Computed values

Calculations on Lu(Y) (8-fold site) in hexagonal Ge3OY5 (P63/mcm) (1-in-20 replacement) with r2SCAN+SOC yield an electronic DOS in a window of about ±0.4 eV centered on the Fermi energy of 0.378 states/eV per atom.
Calculations on a neutral In-on-Te antisite in InTe (Fm-3m) (32-atom cell) with LDA yield an electronic DOS in a window of about ±0.4 eV centered on the Fermi energy of 0.414 states/eV per atom.
With HISS, we obtain for a neutral Ag vacancy in AgSb3 (R-3m) (52-atom cell) an electronic DOS in a window of about ±0.4 eV centered on the Fermi energy of 0.426 states/eV per atom.
Calculations on cubic Au-Sn compound Au4Sn3 (I-43d) with TM yield an electronic DOS in a window of about ±0.4 eV centered on the Fermi energy of 0.368 states/eV per atom.